gas-phase dissociative ionization e⁻ + ZnCl2(NMe3) → ZnCl(NMe3) + Cl⁺ + 2 e⁻ / r²SCAN-D4//ωB97X-D3(BJ) (remark: not checked against measurements) / thermochemical reaction threshold ΔE(0 K): 17.66 eV
gas-phase dissociative electron attachment e⁻ + Si(CH2Ph)Cl3 → SiCl3 + CH2Ph⁻ / r²SCAN-D4//ωB97X-D3(BJ) (remark: not checked against measurements) / thermochemical reaction threshold ΔE(0 K): 2.30 eV